Simulation summary

Crystal; Symmetry; Method; Formation energy [eV per atom]; experiment
Ti5Si3; I4/mcm; r²SCAN; -0.76; Ti5Si3 (P63/mcm): formation enthalpy -138 kcal/mol, or -0.748 eV/atom (298 K)